| compound | system | theory | remark | ¹⁷O quadrupole coupling C_Q (eQV_zz/h) [MHz] |
|---|---|---|---|---|
| reduced-density amorphous InGaZnO4 (ρ = 5.24 g cm⁻³) | O atom (bonded to 2 In and 1 Ga; 3.87 Å from the defect) at an O vacancy (charge +2; the missing O was bonded to 2 In and 2 Zn; nearest metals In at 2.4 Å, Zn at 2.4 Å, Zn at 2.5 Å, In at 2.7 Å and Ga at 3.4 Å) | LAK on r²SCAN geometries | such values missed their lab check; a learned potential made the glass | 2.79 |